Computed values

## gaseous SiCl3(OiPr), name: trichloro(isopropoxy)silane
ωB97M-V without VV10//ωB97X-D3(BJ) results
remark: not checked against measurements
mean static electronic polarizability: 15.5 Å³

## non-crystalline InGaZnO4 formed by cooling at 3 kelvin per picosecond, Ga atom (bonded to 4 O at 1.79 to 1.90 Å), undefected host, quenched structure no. 3
r2SCAN with semicore states results
remark: such values missed their lab check; a learned potential made the glass
quadrupole coupling C_Q of ⁷¹Ga: 14.3 MHz

## (111) face of TiN with a full O adlayer, one-third H-capped, occupying the positions of the missing next N layer, Cl atom (bonded to Mo, and to Ti of the surface; Cl-Mo 2.61 Å, Cl-surface Ti 2.39 Å) of intact adsorbed MoOCl4, θ = 1.08 nm⁻²
r2SCAN ΔSCF on r2SCAN+rVV10 geometries results
remark: not checked against measurements; an idealized termination; a bond of the surface opens
core-level Cl 2p3/2 binding-energy shift (relative to Cl bonded to Mo in gaseous MoOCl4, after adding the adsorbate-free surface's work function): -3.79 eV
initial-state part of the Cl 2p3/2 shift (relative to Cl bonded to Mo in gaseous MoOCl4, after adding the adsorbate-free surface's work function): -2.38 eV
final-state (screening) part of the Cl 2p3/2 shift (relative to Cl bonded to Mo in gaseous MoOCl4, after adding the adsorbate-free surface's work function): -1.41 eV

## ZB AlN:Be,O (2.08% of cations replaced by Be, 2.08% of anions by O), stress-free, Al47BeN47O SQS supercell, one configuration
HSE06 on r2SCAN+rVV10 geometries results
remark: not checked against measurements
highest filled level relative to the wurtzite phase's (aligned at the anions): -0.17 eV
lowest empty level relative to the wurtzite phase's (aligned at the anions): -1.31 eV

## NH2/NH-terminated β-Si3N4(0001) (6.0 NH2 nm⁻², 6.0 NH nm⁻²), reaction Hf-N-H* + AlCl3 → Hf-N-AlCl2* + HCl (next cycle's ligand exchange; following N-H* + HfCl4 → N-HfCl3* + HCl and then N-HfCl3* + NH3 → N-HfCl2(NH2)* + HCl and then N-HfCl2(NH2)* + NH3 → N-HfCl(NH2)2* + HCl and then N-HfCl(NH2)2* + NH3 → N-Hf(NH2)3* + HCl; the grafted Hf is bonded to one N and two NH2 of the surface), lateral cell area of 1.50 nm²
transition-state theory on HSE06-D3(BJ)//r2SCAN+rVV10 results
remark: r2SCAN+rVV10 missed its lab check on barriers; the products lie above the transition state; the saddle may be that of another motion
log10 of the rate constant of crossing the barrier in s⁻¹ (from the adsorbed state, 100 °C): -2.8
log10 of the rate constant of crossing the barrier in s⁻¹ (from the adsorbed state, 200 °C): 0.6
log10 of the rate constant of crossing the barrier in s⁻¹ (from the adsorbed state, 300 °C): 2.9
log10 of the rate constant of crossing the barrier in s⁻¹ (from the adsorbed state, 400 °C): 4.4

## polar Pca2₁ ZrO2 containing Be on 3.12% of cation sites together with compensating O-site vacancies on 1.56% of O sites, (001) film, biaxial strain ε = +2%, one quasi-random cation arrangement in a Zr31BeO63 cell
r2SCAN+rVV10 results
mean Bader charge of Be: 1.75 e
mean Bader charge of Zr: 2.69 e
mean Bader charge of O: -1.35 e

## NO adsorbate on Ni(111)
rev-vdW-DF2 results
remark: this method missed its lab check on binding energies
harmonic free energy of adsorption at 10 Pa (200 °C): -1.41 eV
harmonic free energy of adsorption at 10 Pa (300 °C): -1.16 eV
harmonic free energy of adsorption at 10 Pa (400 °C): -0.91 eV

## wurtzite CoO(0001) with 5.7 bridging OH per nm² (a model of native cobalt oxide), reaction [C2H3O2]* + HfCl4 → Cl* + [C2H3O2]HfCl3* at a full inhibitor layer of acetic acid (bound by AcOH + OH* → C2H3O2* + H2O; 5.7 per nm²), less one molecule per cell,, slab cell with a surface area of 1.40 nm²
rev-vdW-DF2//r2SCAN+rVV10 results
remark: not checked against measurements; from a constrained structure, not a true saddle; the constraint may raise the top; this method nearly closes the oxide's gap
transition-state energy (relative to the separated reactants): 0.14 eV
activation barrier (from the adsorbed state): 1.91 eV

## Cu5 S7 Sn2 [C2, #5], structure optimized with r2SCAN, axes chosen so that a > c > b
HSE06 + Boltzmann transport with a constant mean free path results
remark: not checked against measurements
transverse orbital magnetoresistance Δρ/ρ (averaged over three axes, with field times mean free path at 100 T nm): 1.4 %
transverse orbital magnetoresistance Δρ/ρ (averaged over three axes, with field times mean free path at 1000 T nm): 35 %
longitudinal orbital magnetoresistance Δρ/ρ (averaged over three axes, with field times mean free path at 100 T nm): 0.85 %
longitudinal orbital magnetoresistance Δρ/ρ (averaged over three axes, with field times mean free path at 1000 T nm): 20 %

## an adlayer of Cp on Si-terminated NbSi2(10-12), 1.53 nm² cell
rev-vdW-DF2 results
remark: not checked against measurements
mean formation energy per adsorbate (4.6 per nm², against CH4(g) and H2(g)): 5.65 eV

## amorphous oxide with a metal composition of In:Ga:Zn = 3:2:1, O atom (bonded to 3 In; 3.14 Å from the defect) at an O vacancy (charge 0; the missing O was bonded to 2 In and 1 Ga; nearest metals In at 1.7 Å, In at 1.8 Å, Ga at 2.4 Å, In at 3.0 Å and Ga at 3.4 Å)
DFT-r2SCAN results
remark: not checked against measurements; a learned potential made the glass; with the core hole its sign may differ
initial-state O 1s binding-energy shift (relative to its element's mean in the defect-free film): -0.06 eV
initial-state O 1s binding-energy shift (relative to the same atom without the defect): 0.10 eV

## N on Zr's site in free-standing monolayer ZrNCl (β)
r2SCAN+rVV10 + spin-orbit coupling results
remark: such values missed their lab check
transition level above valence band (+2/+1): -0.74 eV
transition level below conduction band (+2/+1): 2.93 eV
transition level relative to the vacuum level (+2/+1): -7.69 eV
transition level above valence band (-1/-2): 2.48 eV
transition level below conduction band (-1/-2): -0.29 eV
transition level relative to the vacuum level (-1/-2): -4.47 eV

## wurtzite GaN [P63mc], Ta on Ga's site, charge +2, no free-carrier scattering, 1e20 defects/cm³, averaged over directions
HSE06 (partly with r2SCAN force constants) + T-matrix and Boltzmann transport results
remark: the same calculation in r2SCAN missed its lab check on dopants that give free carriers; the defect's scattering is probably a little low; from a small supercell, whose images affect the defect strongly
lattice thermal conductivity at 200 K: 145 W/(m K)
lattice thermal conductivity at 400 K: 81.7 W/(m K)
lattice thermal conductivity at 600 K: 59.7 W/(m K)

## 2×1-reconstructed Si(100) with both atoms of each dimer terminated by one H apiece, (tert-butyl)phosphine adsorbed, at a gas pressure of 10 Pa, in a 1.18 nm² simulation cell
transition-state theory on rev-vdW-DF2//r2SCAN+rVV10 results
remark: not checked against measurements
log10 of the equilibrium fractional coverage by the intact molecule, ignoring reactions (250 °C): -9.7

## an isolated pair of neutral Cl and Nb atoms, lowest electronic state found, head-on collision, by centre-of-mass energy
scalar-relativistic MP2 results
remark: not checked against measurements; less sure, as one determinant describes the pair poorly
distance of closest approach (at 1 eV): 1.711 Å
distance of closest approach (at 3 eV): 1.649 Å
distance of closest approach (at 10 eV): 1.504 Å

## alpha-quartz silicon dioxide [P3221, #154], germanium–vacancy complex (Ge_Si–V_O), charge -1, spin 1/2, about C1 symmetry, nucleus: Si with 4 O at 1.57 to 1.63 Å, 3.27 Å from the atom with the most spin
r2SCAN on HSE06 geometries results
remark: a lower, rearranged state exists; the isotropic part lacks core polarization
isotropic ²⁹Si hyperfine coupling a: -33.5 MHz
axial ²⁹Si hyperfine coupling b (A∥ = a + 2b): -2.53 MHz

## bare Cu(111), reaction SiH3(NSi2H6) → SiH3* + NSi2H6*, 0.88 nm² cell
r2SCAN+rVV10 results
Bader charge of the reacting Si atom at the transition state: 1.98 e
Bader charge of the reacting N atom at the transition state: -2.17 e

## hydroxylated wurtzite ZnO(0001), with 5.6 bridging OH per nm², after replacing 5.5 OH per nm² by Br, 1.08 nm² cell
HSE06//r2SCAN+rVV10 results
remark: the polar slab has an unscreened field
shift of the vacuum level from the unmodified surface (against the potential deep in the slab): 3.15 eV

## organosilicate glass (SiCOH) with CH3/Si = 2/3 (Si27C18O45H54 model), reaction Si-O + NH3 → Si-NH2 + H-O of one molecule with one Si-O bond, for a single site chosen for its low-energy product, bond length 1.63 Å, the Si under attack bound to 3 O and 1 C and the departing O to 2 Si at 138° to that bond
PBE0-D3(BJ) on r2SCAN+rVV10 geometries results
remark: the same calculation in r2SCAN+rVV10 missed its lab check on reaction energies; the glass is a bond-switching model
reaction energy (from the free gas and the empty glass, negative if favourable): 0.05 eV

## silyl-transfer reaction Ga(CH3)3 + SiH2Cl2 → Ga(SiHCl2)(CH3)2 + CH4 in the gas phase
transition-state theory with Eckart tunneling on ωB97M-V//ωB97X-D3(BJ) results
remark: not checked against measurements
log10 of the rate constant in cm³ molecule⁻¹ s⁻¹ (100 °C, high-pressure limit): -34.2
log10 of the rate constant in cm³ molecule⁻¹ s⁻¹ (200 °C, high-pressure limit): -30.1
log10 of the rate constant in cm³ molecule⁻¹ s⁻¹ (300 °C, high-pressure limit): -27.3
log10 of the rate constant in cm³ molecule⁻¹ s⁻¹ (400 °C, high-pressure limit): -25.4

## scandium digermanide [Cmcm, #63], structure optimized with r2SCAN, axes chosen so that b > a > c
HSE06 + Boltzmann transport with a constant mean free path results
remark: not checked against measurements
transverse orbital magnetoresistance Δρ/ρ (averaged over three axes, with field times mean free path at 100 T nm): 1.7 %
transverse orbital magnetoresistance Δρ/ρ (averaged over three axes, with field times mean free path at 1000 T nm): 38 %
longitudinal orbital magnetoresistance Δρ/ρ (averaged over three axes, with field times mean free path at 100 T nm): 0.85 %
longitudinal orbital magnetoresistance Δρ/ρ (averaged over three axes, with field times mean free path at 1000 T nm): 17 %

## clean (0001) surface of ruthenium, In atom (in ClIn; bonded to Cl, and to 3 Ru of the surface) of reacted InCl3 (split into ClIn (on Ru) and 2 × Cl (on Ru)), θ = 0.99 nm⁻²
r2SCAN+rVV10 results
remark: other products may be lower
bond length In-Cl: 2.32 Å
shortest bond length In-Ru (to the surface): 2.71 Å
longest bond length In-Ru (to the surface): 2.79 Å
height above the adsorbate-free surface's top heavy atom: 2.2 Å

## MgAg2In [Fm-3m]
r2SCAN + Boltzmann transport results
remark: this method missed its lab check; the lattice has imaginary phonons at 295 K in one or more functionals
phonon-limited resistivity at 295 K: 6.04 μΩ cm
phonon-limited resistivity at 373 K: 7.69 μΩ cm
phonon-limited resistivity at 673 K: 14.0 μΩ cm

## Ti(C2H4)I3* → TiI3* + C2H4* on Al-terminated γ-TiAl(110)
harmonic transition-state theory on r2SCAN+rVV10//rev-vdW-DF2 results
remark: the same calculation in rev-vdW-DF2 missed its lab check on barriers; the energy of spin polarization is rev-vdW-DF2's; the slab's lower magnetic state isn't used
log10 of the forward rate constant in s⁻¹ (200 °C): 7.2
log10 of the forward rate constant in s⁻¹ (300 °C): 8.2
log10 of the forward rate constant in s⁻¹ (400 °C): 9.0
log10 of the backward rate constant in s⁻¹ (300 °C, per site at unit coverages): 10.4

## +2 charge state of a peroxide created by self-trapping of holes in a-Ga-Zn-O (Ga-to-Zn ratio of 1 to 1), on atoms within a few Å of an O site at the VBM, initial O–Zn bond lengths 1.91, 1.99, 2.02 and 2.05 Å
HISS results
remark: a learned potential made the glass; not checked against measurements, and a related check on crystals missed; one site in one model
transition level below conduction band (+2/0): 2.90 eV
transition level above valence band (+2/0): 1.08 eV

## bixbyite In2O3 [Ia-3], Mg on In's site next to a vacancy of O, in its lowest form at each charge
DD-r2SCAN results
remark: the supercell may bias an open shell's anisotropy; not checked against measurements
lowest principal value of the elastic dipole (positive if it expands the crystal) (charge +2, Fermi level at the valence band top): -4.2 eV
middle principal value of the elastic dipole (positive if it expands the crystal) (charge +2, Fermi level at the valence band top): 0.1 eV
highest principal value of the elastic dipole (positive if it expands the crystal) (charge +2, Fermi level at the valence band top): 3.2 eV

## In-Zn-O in the amorphous phase (In:Zn at. ratio 1:3), Zn atom (bonded to 5 O at 2.00 to 2.16 Å), undefected host, quenched structure no. 2
DFT-r2SCAN results
remark: such values missed their lab check; a learned potential made the glass
quadrupole coupling C_Q of ⁶⁷Zn: 18.6 MHz
field-gradient asymmetry η: 0.18

## the reaction MoO2Br2* → MoO2Br* + Br* on Mo(111)
rev-vdW-DF2 results
remark: the barrier may be too low, as DFT didn't follow the whole path; it probably has a faster way to split
Mo-Br distance in the transition state (breaking bond): 3.21 Å
magnitude of the transition state's imaginary frequency (rigid slab): 39 cm-1
net Bader charge on the adsorbate in the transition state: -2.12 e
zero-point correction to the forward barrier: -0.01 eV

## elementary step AlH3Cl* → AlH2Cl* + H* at the Al/Ir-terminated (110) surface of IrAl
RPBE//rev-vdW-DF2 results
remark: a bond is so stretched that an adsorbate may be little more than its pieces; the barrier may be too low, as DFT didn't follow the whole path
activation barrier from the adsorbed reactant: 0.12 eV

## amorphous oxide with a metal composition of In:Ga:Zn = 1:4:1, O atom (bonded to 2 Ga and 1 Zn at 1.81 to 2.00 Å), undefected host, quenched structure no. 2
HSE06 on r2SCAN geometries results
remark: such values missed their lab check; a learned potential made the glass
quadrupole coupling C_Q of ¹⁷O: 4.88 MHz

## the aqueous cleavage of the Ge-Si bond of GeH2(SiH3)-SiH3 (a cluster model of SiGe) by OH⁻ with N(CH3)4⁺, 3 further explicit waters, etchant at 1 mol/L, its parts already together, direct path with no adduct
ωB97M-V/SMD//B3LYP-D4 results
remark: this method missed its lab check; the change with temperature is unreliable; ωB97M-V's barriers for Ge and SiGe are far above those from measured etch rates
Gibbs energy barrier at 80 °C (largest rise from the reactants or any minimum reached first): 125.1 kJ/mol
log10 of the Eyring rate per bond in s⁻¹ (80 °C, 1 mol/L of preassociated etchant): -5.6

## gaseous CdCl2, name: cadmium dichloride
ωB97M-V without VV10//ωB97X-D3(BJ) results
dipole moment: 0.00 D